Calculated properties

InP, C-on-P substitution complexed with a P-on-In antisite defect (C_P–P_In), energetically preferred configuration in each charge state / r²SCAN (remark: one charge would lose its carrier to a band) / trap level Et − Ev (0/1-) 1.05 eV / pressure coefficient of ε(0/-1) − EV 52 meV/GPa / shift per unit pressure of the (0/-1) trap depth measured from the conduction band edge, EC − ET 33 meV/GPa
cubic ordered In0.25Al0.75P (P-43m, #215), interstitial Cu atom (Cu_i), alloy with an ordered atomic arrangement / DD-RSH-CAM + a hydrogenic model with r2SCAN's band mass (remark: a lower state may be missing; less sure for a partly filled d or f shell; this method missed its lab check) / trap level Et − Ev (1+/0) 2.47 eV / trap depth Ec − Et (1+/0) 0.08 eV
stibnite Sb2S3 (Pnma, #62), interstitial Ru atom (Ru_i) / r2SCAN+rVV10 with HSE06 band edges (remark: a lower state may be missing; less sure for a partly filled d or f shell) / trap level Et − Ev (3+/2+) 0.52 eV / trap depth Ec − Et (3+/2+) 1.31 eV / trap level Et − Ev (2+/2-) 1.18 eV / trap depth Ec − Et (2+/2-) 0.65 eV / trap level Et − Ev (2-/4-) 1.48 eV / trap depth Ec − Et (2-/4-) 0.35 eV
4H-SiC (P63mc), Sc on Si's site next to interstitial H, on the quasi-cubic site of Si, net spin 1 μB at charge -1 and 0 μB at charge -2, in a metastable form at charge -1 / HSE (remark: one charge is never the lowest (negative U)) / trap level Et − Ev (1-/2-) 1.32 eV / trap depth Ec − Et (1-/2-) 1.82 eV
Ni adatom (on Se face) on free-standing Janus 2H-WSSe monolayer / rev-vdW-DF2 (remark: such values missed their lab check) / trap level Et − Ev (1+/0) -0.29 eV / trap depth Ec − Et (1+/0) 2.03 eV / (+1/0) charge transition level relative to the vacuum level -5.93 eV / trap level Et − Ev (0/1-) 1.99 eV / trap depth Ec − Et (0/1-) -0.25 eV / (0/-1) charge transition level relative to the vacuum level -3.65 eV
ZnO, Al-on-Zn substitution complexed with a N-on-O substitution (Al_Zn–N_O), energetically preferred configuration in each charge state / HSE (remark: the pair may not be bound; not checked against measurements) / trap level Et − Ev (1+/0) 0.65 eV / pressure coefficient of ε(+1/0) − EV -18 meV/GPa / shift per unit pressure of the (+1/0) trap depth measured from the conduction band edge, EC − ET 34 meV/GPa
orthorhombic GeAsSe (Pnna, #52), interstitial P atom (P_i) / HSE (remark: a lower state may be missing; a charge may not be stable; this method missed its lab check) / trap level Et − Ev (0/1-) 1.06 eV / trap depth Ec − Et (0/1-) 1.23 eV
anatase (TiO2), Fe-on-Ti substitution (Fe_Ti), spin-polarized, total moment 3 μB at charge state +1 and 4 μB at charge state 0 / HSE (remark: the same atoms are lower as another defect; the host itself traps this carrier about as well) / trap level Et − Ev (1+/0) 0.90 eV / trap depth Ec − Et (1+/0) 2.78 eV
α-Al2O3, N-on-O substitution (N_O), spin-polarized, total moment 1 μB at charge state +4 and 0 μB at charge state +3 / DD-r2SCAN (remark: it has rearranged away from the named sites; the same atoms are lower as another defect; an unsure charge correction) / trap level Et − Ev (4+/3+) 1.28 eV / trap depth Ec − Et (4+/3+) 8.87 eV
single interstitial Ag atom in a-Al3O3N, most stable site in each amorphous cell, cell-averaged / r²SCAN (remark: not checked against measurements; a learned potential made the glass; charge or spin leaves the guest in some cells) / trap level Et − Ev (2+/1+) 0.31 eV
Ga7AlAs8 (F-43m), Pt on Al's site, an ordered alloy / r2SCAN with HSE06 band edges (remark: spin-orbit coupling matters here, and is left out; less sure for a partly filled d or f shell) / trap level Et − Ev (0/1-) 0.79 eV / trap depth Ec − Et (0/1-) 0.69 eV
GaP, Cd-on-Ga substitution complexed with a Mg-on-Ga substitution (Cd_Ga–Mg_Ga), energetically preferred configuration in each charge state / HSE (remark: not checked against measurements) / trap level Et − Ev (0/1-) 0.02 eV / pressure coefficient of ε(0/-1) − EV 1 meV/GPa / shift per unit pressure of the (0/-1) trap depth measured from the conduction band edge, EC − ET -22 meV/GPa
ordered Hf0.5Zr0.5O2 (P-1, #2), Rh-on-Zr substitution (Rh_Zr), alloy with an ordered atomic arrangement / G0W0 from r2SCAN + r2SCAN relaxation energies (remark: less sure for a partly filled d or f shell; the host's gap may be too narrow; not converged with the cell's size; not checked against measurements) / trap level Et − Ev (0/1-) 2.06 eV / trap level Et − Ev (1-/3-) 4.28 eV
ZnSe, Bi-on-Zn substitution (Bi_Zn) / DD-RSH-CAM (remark: spin-orbit coupling matters here, and is left out; a lower state may be missing) / trap level Et − Ev (1+/0) 2.35 eV / trap depth Ec − Et (1+/0) 0.73 eV / trap level Et − Ev (0/1-) 2.90 eV / trap depth Ec − Et (0/1-) 0.18 eV
tetragonal ordered Ge0.25Si0.75 (P-4m2, #115), Ni-on-Ge substitution (Ni_Ge), alloy with an ordered atomic arrangement / r2SCAN with HSE06 band edges (remark: less sure for a partly filled d or f shell; this method missed its lab check) / trap level Et − Ev (1+/0) 0.12 eV / trap depth Ec − Et (1+/0) 0.80 eV
Ga3AlP4 (P-43m), Nb on Al's site, an ordered alloy / DD-RSH-CAM (remark: less sure for a partly filled d or f shell; a charge may not be stable) / trap level Et − Ev (2+/1+) 0.20 eV / trap depth Ec − Et (2+/1+) 2.17 eV / trap level Et − Ev (0/1-) 2.31 eV / trap depth Ec − Et (0/1-) 0.06 eV
alpha-AlF3 (R-3c, #167), interstitial Mn atom (Mn_i) / r2SCAN with HSE06 band edges (remark: a lower state may be missing; less sure for a partly filled d or f shell; an unsure finite-size correction; the host's gap may be too narrow) / trap level Et − Ev (2+/1+) 7.72 eV / trap depth Ec − Et (2+/1+) 2.79 eV
beta-Si3N4 (P63/m, #176), Al-on-Si substitution complexed with a C-on-Si substitution (Al_Si–C_Si), energetically preferred configuration in each charge state / r²SCAN (remark: its two charges lie on unlike sites or axes; not checked against measurements) / trap level Et − Ev (0/1-) 0.88 eV / pressure coefficient of ε(0/-1) − EV -37 meV/GPa / shift per unit pressure of the (0/-1) trap depth measured from the conduction band edge, EC − ET 51 meV/GPa
ferroelectric LiNbO3 (R3c), interstitial Pd / r2SCAN with HSE06 band edges (remark: a lower state may be missing; less sure for a partly filled d or f shell; an unsure finite-size correction; a charge may not be stable; the host's gap is unsure; the guest may have taken a host atom's site) / trap level Et − Ev (4+/3+) 2.50 eV / trap depth Ec − Et (4+/3+) 2.53 eV
α-quartz SiO2 (P3221), B on Si's site next to Zr on Si's site, in its lowest form at each charge / HSE (remark: not checked against measurements) / trap level Et − Ev (0/1-) 2.04 eV / pressure coefficient of ε(0/-1) − EV 10 meV/GPa / shift per unit pressure of the (0/-1) trap depth measured from the conduction band edge, EC − ET 95 meV/GPa
Si2CN4 (Aea2), La on C's site / HSE (remark: less sure for a partly filled d or f shell; the host's gap may be too narrow; not checked against measurements) / trap level Et − Ev (0/1-) 2.47 eV / trap depth Ec − Et (0/1-) 3.32 eV
monoclinic BiSbTe3 (P2/m, #10), interstitial B atom (B_i), alloy with an ordered atomic arrangement / r2SCAN+rVV10 with HSE06 band edges (remark: an unsure finite-size correction; a charge may not be stable; a lower state may be missing; spin-orbit coupling matters here, and is left out; this method missed its lab check) / trap level Et − Ev (3+/1+) 0.26 eV / trap depth Ec − Et (3+/1+) 0.35 eV
GaN, Sc-on-Ga substitution complexed with an interstitial F atom (Sc_Ga–F_i), spin-polarized, total moment 1 μB at charge state 0 and 0 μB at charge state -1 / HSE (remark: one charge is never the lowest (negative U)) / trap level Et − Ev (0/1-) 0.51 eV / trap depth Ec − Et (0/1-) 2.70 eV
tetragonal ordered In0.5Al0.5P (P-4m2, #115), Nb-on-In substitution (Nb_In) / G0W0 from r2SCAN + r2SCAN relaxation energies (remark: less sure for a partly filled d or f shell; a charge may not be stable; not converged with the cell's size; not checked against measurements) / trap level Et − Ev (2+/1+) 0.41 eV
wurtzite AlN (P63mc), Ti on Al's site, net spin 1 μB at charge 0 and 2 μB at charge -1 / HISS (remark: this method missed its lab check) / trap level Et − Ev (0/1-) 5.31 eV / trap depth Ec − Et (0/1-) 1.31 eV
an extra Mo atom in amorphous TiSi2O6, mean over cells' lowest sites / r²SCAN (remark: not checked against measurements; a learned potential made the glass) / trap level Et − Ev (3+/2+) 1.74 eV / trap level Et − Ev (2+/1+) 2.45 eV
fluorine substituting for sulfur in a free-standing 2H Janus MoSSe single layer / r2SCAN+rVV10 + spin-orbit coupling (remark: such values missed their lab check) / trap level Et − Ev (1+/0) 0.87 eV / trap depth Ec − Et (1+/0) 0.73 eV / (+1/0) charge transition level relative to the vacuum level -4.95 eV / trap level Et − Ev (0/1-) 1.82 eV / trap depth Ec − Et (0/1-) -0.22 eV / (0/-1) charge transition level relative to the vacuum level -4.00 eV
borosilicate glass (4 B : 15 Si) with a single Ni interstitial, most stable site in each amorphous cell, cell-averaged / r2SCAN+rVV10 on r2SCAN geometries (remark: not checked against measurements; the glass is a bond-switching model) / trap level Et − Ev (2+/1+) 1.35 eV / trap level Et − Ev (1+/0) 3.83 eV / trap level Et − Ev (0/1-) 4.39 eV
cubic ordered AlSb0.125As0.875 (F-43m, #216), Ge-on-Al substitution (Ge_Al), site 16e of an ordered alloy, neighbours 3×As and 1×Sb, ⟨d⟩ = 2.49 Å / DD-RSH-CAM (remark: this method missed its lab check) / trap level Et − Ev (1+/0) 1.65 eV / trap depth Ec − Et (1+/0) 0.13 eV
Aurivillius-phase SrBi2Ta2O9 (Cmc21, #36), Ga-on-Sr substitution (Ga_Sr) / HSE (remark: the host's gap is unsure; this method missed its lab check) / trap level Et − Ev (1+/1-) 3.05 eV / trap depth Ec − Et (1+/1-) 0.71 eV
m-ZrO2, Be-on-Zr substitution (Be_Zr), M_tot = 0 μ_B at q = 0, M_tot = 1 μ_B at q = -1, metastable state at q = -1 / r²SCAN (remark: it has rearranged away from the named sites; the same atoms are lower as another defect; one charge is never the lowest (negative U); this method missed its lab check) / trap level Et − Ev (0/1-) 1.09 eV / trap depth Ec − Et (0/1-) 3.07 eV
ZrSiO4 (I41/amd), Au on Zr's site / DD-RSH-CAM (remark: spin-orbit coupling matters here, and is left out; less sure for a partly filled d or f shell; the carriers may be the host's own; a charge may not be stable) / trap level Et − Ev (3+/2+) 0.85 eV / trap depth Ec − Et (3+/2+) 7.15 eV